At the r2SCAN+rVV10 level, a gallium(II) sulfide/WSeTe heterobilayer shows a binding energy E_b of 14.79 meV Å⁻², a van der Waals gap of 3.743 Å and an interfacial dipole of 0.004 eV.